First-principles data

| Crystal | Space group | Case | Theory | Energy relative to the unstrained cell [meV/atom] | Uniaxial stress, positive in tension [GPa] |
|---|---|---|---|---|---|
| AlBP2 | Pmn21, No. 31 | +2.4% [001] uniaxial strain | PBEsol | 5.618 | 4.838 |